Crystal	System	Functional	Remark	¹⁷O quadrupolar coupling constant C_Q [MHz]	Asymmetry parameter η of the electric field gradient tensor
amorphous InGaZnO4 (cooled at 270 K/ps)	O atom (bonded to 2 In and 1 Ga at 1.86 to 2.11 Å), defect-free, quenched sample 3	r²SCAN	such values missed their lab check; a learned potential made the glass	4.43	0.88